First-principles data

## monoclinic Ga2Ru8TaZr5 (space group P2/m)
HSE06 results
remark: doubtful: it includes the strain energy of another functional's geometry
enthalpy of mixing ΔH_mix from the R-3m end members Zr3Ru4Ga and Ta3Ru4Ga: -46.55 meV atom⁻¹